Calculated properties

* orthorhombic TiNb2Al9 (Fmmm, No. 69), neutral V_Nb center, supercell size: 36 atoms, reference: pure elements: r²SCAN+D3(BJ) ΔE_f 3.1 eV
* monoclinic NbSn2Se6 (C2/m, No. 12): HSE06+D3(BJ) ΔH_f -0.5 eV/atom
* monoclinic Cd9SnSe8 (Cm, No. 8), intermediate pair configuration: GGA-PBEsol energy change ΔE on forming the pair from isolated defects -0.487 eV
* Zr5Te4 (I4/m), (001) surface, 3.8 Å film: GGA-PBEsol E_vac − E_VBM 3.9 eV
* Ti4VPd3 (P4/mmm), (110) surface, 4.1 Å film: r²SCAN surface energy γ 1.9 J/m2
* orthorhombic Mg2SSe(100) (Pmmn, No. 59), 5.6 Å thick film: r²SCAN E_vac − E_VBM 4.8 eV
* V2GeO6 (C2/m), (100) surface, 13.8 Å film: GGA-PBEsol net magnetic moment μ 0.2 Bohr magnetons per atom
* La2MnAu3Ge4 (P-4m2), neutral Ge-on-Au antisite (4-fold site), 30-atom cell: GGA-PBEsol near-Fermi-level density of states (DOS, window half-width ≈ 0.4 eV) 0.509 states/eV per atom, spin polarisation in the vicinity of the Fermi level -29.80 %, total magnetization of the cell 10.24 μ_B, maximum site-projected spin moment 3.393 μ_B
* rhombohedral Sr2NH (R-3m, No. 166), neutral V_Sr center, supercell size: 28 atoms, reference: pure elements: r²SCAN+rVV10 ΔE_f 4.3 eV
* 2H-NbTe2 (P6_3/mmc, No. 194), two-dimensional (2D) nanosheet, 1L: HSE06+D3(BJ) WF 5.2 eV
* tetragonal Mg3Y4Ir (P4/mmm, No. 123), Ca_Y center (14-fold site), sublattice concentration 1/16: GGA-PBEsol near-Fermi-level density of states (DOS, window half-width ≈ 0.4 eV) 0.826 states/eV per atom
* rhombohedral SrIrZnSn(11-20) (R3m, No. 160), 8.8 Å thick film: mBEEF near-Fermi-level density of states (DOS, window half-width ≈ 0.2 eV) 0.408 states/eV per atom
* CrRu5 (Amm2): v2-sregTM near-Fermi-level density of states (DOS, window half-width ≈ 0.4 eV) 0.959 states/eV per atom
* cubic WMo3 (Fm-3m, No. 225): r²SCAN volume 16 Å^3/atom
* Sc2Co2Zn (Immm): r²SCAN+rVV10 ΔH_f -0.3 eV/atom
* hexagonal LuTeH (P-6m2, No. 187): GGA-PBEsol bulk modulus K 80 GPa
* tetragonal W5Mo3 (P4/mmm, No. 123), neutral V_W center (site 2 of 3), molybdenum-rich, 32 atoms/cell: r²SCAN ΔE_f 3.6 eV
* monoclinic SnGe2Si2(100) (C2/m, No. 12), hydrogen-terminated film, 10.1 Å thick: HSE06 EA 3.5 eV
* hexagonal Ca3Ag3PSb2 (P-62m, No. 189): BEEF-vdW volume 24 Å^3/atom
* tetragonal Mn4RhCo3(100) (I4/mmm, No. 139), 4.0 Å thick film: BEEF-vdW near-Fermi-level density of states (DOS, window half-width ≈ 0.2 eV) 1.029 states/eV per atom, spin polarisation in the vicinity of the Fermi level -56.42 %, maximum site-projected spin moment 3.906 μ_B
* orthorhombic Sr2ZnSb2(100) (Cmc2_1, No. 36), 9.2 Å thick film: r²SCAN+D3(BJ)-ATM EA 2.8 eV
* monoclinic Mg2HfTiN4 (P2/m, No. 10), Zr_Hf center, sublattice concentration 1/4: r²SCAN lattice parameter along the a axis 5.355 Å, unit-cell parameter b 3.104 Å, cell parameter along the c axis 5.365 Å, average distance from the dopant site to its 6 nearest neighbors 2.184 Å, relative change in volume per atom 0.391 %
* tetragonal Sc5Pd4Al(101) (P4/mmm, No. 123), 9.7 Å thick film: v2-sregTM WF 3.8 eV
* Co6NiGe4 (P3m1), neutral Co vacancy (site 1 of 6), 33-atom cell, from the pure elements: PET-OMat-S (machine-learned potential) ΔE_f 0.8 eV